DFT results

Calculations on Zr3AlC [#63] with r2SCAN, from the optical spectrum yield a plasma frequency ω_p of the free electrons of 3.73 eV. Calculations on CaBiI [#11] (wavelength: 633, thickness: 10) with r2SCAN, from the optical spectrum yield a plasma frequency ω_p of the free electrons of 1.75 eV.